Computed values

| compound | system | functional | remark | result |
|---|---|---|---|---|
| Ir(CCHCHCHCH)(CO)₂ (with cyclic CCHCHCHCH) adsorbed on the Ir(211) slab | - | RPBE//rev-vdW-DF2 | the same calculation in rev-vdW-DF2 missed its lab check | formation energy ΔEf with respect to solid iridium and gaseous CH₄, H₂O and H₂ 7.90 eV |
| clean Si(111)-2×2 with adatoms | band of the Si-Si stretch of SiH2 bonded to Cl and Si (mixed with the motion of the slab's own bonds; one mode per cell) at the reacting site after the step SiH2Cl2(g) → SiH2Cl* + Cl* (at an adatom and the nearest rest atom (bare Si and bare Si)), 1.5 nm² cell | r²SCAN+rVV10 | the product may have lower forms | band position (harmonic approximation) 446 1/cm; harmonic freq. (deuterated, H → D) 437 1/cm |
| C–Cs pair (neutral atoms, isolated) | lowest electronic state found, relative to the separate atoms | scalar-relativistic ωB97M-V | not checked against measurements | interatomic potential at 1.6 Å 4.122 eV; interatomic potential at 1.8 Å 1.172 eV; interatomic potential at 2 Å -0.231 eV; interatomic potential at 2.2 Å -1.446 eV |
| non-crystalline In₂O₃ | In atom (bonded to 5 O at 2.02 to 2.47 Å), defect-free, quenched sample 2 | LAK on r²SCAN geometries | such values missed their lab check, which had only other elements; a learned potential made the glass | indium-115 quadrupolar coupling C_Q -386 MHz |
| solid Ga2(C3H7S)6 (C3H7S has SMILES CC(C)[S-]) | molecular crystal, space group P-1, 1 formula unit per primitive cell, hypothetical packing copied from the Al analogue, an ordered model of a disordered crystal | rev-vdW-DF2 | - | mass density 1.409 g cm⁻³ |
| F-terminated m-HfO₂(-111) (18.3 F nm⁻²) | ligand transfer F* + Sn(acac)2 → acac* + SnF(acac), which hands acac to a top Hf atom (originally bonded to 5 F and 3 O), 1.31 nm² cell | rev-vdW-DF2//r²SCAN+rVV10 | r2SCAN+rVV10 missed its lab check on barriers; a lower path may exist; the starting site has a lower form; the surface is metastable, as it has a lower form | maximum energy climb along the path through desorption, from any state to a later one 1.30 eV |
| zinc-blende ZnTe | Ni interstitial defect (Niᵢ) | r²SCAN+rVV10 with HSE06 band edges | a lower state may be missing | ZPL of the conduction-band-to-defect transition (initial charge state +1) 1.61 eV; relaxation energy for electron capture in charge state +1 0.18 eV; average phonon energy for electron capture in charge state +1 19 meV; S (Huang–Rhys, lower bound) for e⁻ capture at q = +1 9.2; classical barrier for electron capture by multiphonon emission at a center of charge +1 2.92 eV; luminescence band width at 300 K for capture of an electron by the defect with charge +1 0.23 eV |
| Cu(dmap)2 adsorbed on Al-terminated θ-CuAl2(001) precovered with 15.9 Al per nm² | 1.83 nm² cell, dmap: 1-dimethylamino-2-propoxide | r²SCAN+rVV10//rev-vdW-DF2 | the same calculation in rev-vdW-DF2 missed its lab check on clean surfaces; an adsorbed state may be short-lived | surface binding energy of the adsorbate, Eb (negative if bound) -4.43 eV; weakening of adsorption relative to the clean surface (positive if weaker) 0.18 eV |
| the reaction CCH2CH2C* → CCH2CHC* + H* on Ru(0001) | - | rev-vdW-DF2 | - | dTS(C-H), breaking bond 1.64 Å; imaginary frequency of the transition state (magnitude, rigid slab) 836 1/cm; transition-state net Bader charge of the adsorbate -0.92 e; ΔE_ZPE‡ for the forward reaction -0.15 eV |
| the gas-phase reaction Ir(acac)(CO)2 → Ir(acac)(CO) + CO | acac: acetylacetonato | PBE0-D3(BJ) | - | Ir-L bond length in the reactant (L = leaving ligand, bound through C) 1.832 Å; sum of Wiberg-Mayer bond orders to the leaving ligand 1.16; relaxed stretching force constant of the bond being broken 454 N/m; q_Bader(leaving ligand) in the reactant -0.13 e; electronic bond dissociation energy without fragment relaxation 334 kJ/mol |
| gas-phase reaction Al(iPr-amd)(CH3)2 → Al(CH3CH(CH2)NC(CH3)NCH(CH3)CH3)(CH3) + CH4 | iPr-amd: N,N'-diisopropylacetamidinate | ωB97M(2)//PBE0-D3(BJ) | not checked against measurements | heat of reaction, ΔH, at 298 K 132.2 kJ/mol |
| a-InGaZnO₄ at a low density of 5.53 g/cm³ | In atom (with a share of the trapped electrons; neighbours O at 2.06, 2.11 and 2.14 Å; nearest metal In at 2.87 Å; 2.76 Å from the defect) at an O vacancy (charge 0; the missing O was bonded to 3 In and 1 Ga; nearest metals In at 2.2 Å, Ga at 2.2 Å, In at 2.4 Å, In at 2.8 Å and In at 3.0 Å) | LAK ΔSCF on r²SCAN geometries | not checked against measurements; a learned potential made the glass | In 3d core-level binding energy shift relative to the In average in the defect-free film 0.01 eV |
| amorphous In-Ga-Zn oxide (In:Ga:Zn = 1:3:6) | Zn atom (bonded to 5 O; 2.60 Å from the defect) at interstitial H (charge +1; as a hydroxyl; nearest metals Zn at 2.4 Å, Ga at 2.4 Å, Ga at 2.5 Å, Ga at 2.5 Å and Zn at 2.6 Å) | HSE06 on r²SCAN geometries | such values missed their lab check; a learned potential made the glass; includes a lasting rearrangement of the glass | ⁶⁷Zn C_Q 21.3 MHz |
| Si(CH₃)₃ + HCl abstraction channel of the gas-phase H + SiCl(CH₃)₃ reaction | - | ωB97M-V//ωB97X-D3(BJ) | - | κ_Eckart (highest TS, 100 °C) 1; κ_Eckart (highest TS, 200 °C) 1; κ_Eckart (highest TS, 300 °C) 1; κ_Eckart (highest TS, 400 °C) 1 |
| thermal atomic layer deposition of Mo on Mo(110) using Mo(CH₂CHCHCH₂)₃, O₂ and H₂, pulsed in that order | doses: 10 Pa for 2 s then 100 Pa for 10 s then 100 Pa for 10 s, with 5 s purges | a mean-field microkinetic model on RPBE//rev-vdW-DF2 (worse than guessing on published processes) | this model missed its lab check; depends on steps whose barriers are unknown; the precursor already loosens a ligand as it lands; the model has no sink for the precursor's carbon, so any that stays limits growth; saturation is unsure, as dense layers rebuild the surface; self-limited growth | net Mo gain per ALD cycle at a substrate temperature of 300 °C 1.4 atoms/nm²; net Mo gain per ALD cycle at a substrate temperature of 400 °C 1.3 atoms/nm² |
| gas-phase abstraction Ru(dmbd)(CO)3 + NH2 → Ru(CH3C(CH2)C(CH2)CH2)(CO)3 + NH3 | dmbd: 2,3-dimethylbutadiene | ωB97M-V//ωB97X-D3(BJ) | - | κ_Eckart (highest TS, 100 °C) 8.7; κ_Eckart (highest TS, 200 °C) 3.8; κ_Eckart (highest TS, 300 °C) 2.5; κ_Eckart (highest TS, 400 °C) 1.9 |